With PBEsol+DMFT, we obtain for cubic Ni₄PdPt (F-43m, #216) a largest lasting moment of a d shell in the paramagnet of 0.544 μB, a largest instantaneous moment of a d shell of 1.043 μB and a mass enhancement of the quasiparticles of 2.820.
With LDA, we obtain for tetragonal CaIrTa (P4/nmm, #129) an energy of formation of -0.4 eV per atom.
With HSE06, we obtain for ScNaTe2 (P-421m) a density of 4.635 g/cm³, a mean distance to the nearest neighbour of 2.897 Å, a lattice constant a of 7.473 Å, a lattice constant c of 4.146 Å and a mean distance from the Na site to its 4 nearest neighbours of 2.954 Å.
With r2SCAN+rVV10, we obtain for orthorhombic CrHf₂N₃ (Immm, #71) ((001) plane strained biaxially by -1.5%) a net moment of 0.4 μB per atom.
With BEEF-vdW, we obtain for trigonal GeSiSn₂ (P3m1, #156) an energy of formation of 0.1 eV per atom.
Calculations on monoclinic Cs₂PbSe₄Zn₂ (C2/m, #12) with r2SCAN (remark: without LO-TO splitting) yield a top optical phonon of 231 cm⁻¹.
With vdW-DF2, we obtain for trigonal C₃FLaLiO₉Y (P3m1, #156) (remark: doubtful) a hole mass (harmonic mean over directions) of 1.944 m_e.
With r2SCAN+D3(BJ), we obtain for LaBrI2 (Cmcm) (-1.5% biaxial strain in the (010) plane) a volume of 37 Å³ per atom.
Calculations on orthorhombic Nb₂Si₆Ta (C222, #21) with r2SCAN yield a lattice constant a of 4.790 Å, a lattice constant b of 8.296 Å, a lattice constant c of 6.571 Å, a density of 6.808 g/cm³ and a mean distance to the nearest neighbour of 2.571 Å.
With HSE06, we obtain for rhombohedral Mn₃Si₂W₃ (R32, #155) (remark: doubtful: a missing or small moment may come from starting with too little spin, or none) an energy of formation of 0.6 eV per atom.
Calculations on Rb3LuBr4Cl2 (P-1) with r2SCAN+D4 (remark: doubtful) yield a hole mass (harmonic mean over directions) of 5.325 m_e.
Calculations on tetragonal Ag₃Pd₄ (I4/mmm, #139) with HSE06 yield a calculated band gap of 0.0 eV.
With r2SCAN, we obtain for Fe2Pt (Fd-3m) a net moment of 2.0 μB per atom.
Calculations on tetragonal MgNi (P4/mmm, #123) with LDA (remark: doubtful) yield a mean Fermi velocity of 4.532 10⁵ m/s.
Calculations on hexagonal AgAl₃Ge₂Y₃ (P-62m, #189) with optB88-vdW yield a density of states within about 0.2 eV of the Fermi level of 0.462 states/eV per atom.
Calculations on orthorhombic AlMo₂Rh (Cmmm, #65) with HSE06 yield a volume of 15 Å³ per atom.